Q: What does r2SCAN+SOC give for SrMg2PtIn (I4mm)?
A: The density of states within about 0.2 eV of the Fermi level is 0.501 states/eV per atom.

Task: estimate the r2SCAN result for Ba₄Hf₃O₁₀ (I4/mmm) (under 8 GPa pressure).
Answer: lattice constant a 4.110 Å, lattice constant c 29.62 Å, density 8.261 g/cm³, mean distance to the nearest neighbour 2.215 Å, shortest distance from Ba to its first shell of neighbours 2.554 Å and longest distance from Ba to its first shell of neighbours 2.914 Å

Q: What does PBEsol give for HfMoB₄ (Immm)?
A: The energy of formation is -0.72 eV per atom.

Task: estimate the GAM result for ScCuAu3Sn (R3m).
Answer: volume 19.7 Å³ per atom